Computed values

r2SCAN run on La3FeO6 in Cmc21 finished: V/N = 15.8 Å^3/atom